{"compound": "CsK2P", "space_group": "P63mc", "method": "r2SCAN meta-GGA", "magnetic moment [μB/atom]": 0.00}